Calculated properties

Task: estimate the r2SCAN result for BaCoF4 (space group Cmc21).
Answer: modulus of rigidity (G) 26 GPa and Young's modulus 67 GPa

Task: estimate the r2SCAN result for the (111) surface plane of scandium iridium carbide (Sc3IrC4) (space group C2/m).
Answer: surface energy per unit area 2.11 J m-2